Simulation summary

[r²SCAN] am-InGaZnO₄, O atom (bonded to 1 In and 1 Ga at 1.79 to 2.02 Å), melt-quench model no. 8, without defects (remark: such values missed their lab check; a learned potential made the glass): ¹⁷O QCC (C_Q) = -6.05 MHz, EFG asymmetry parameter η = 0.47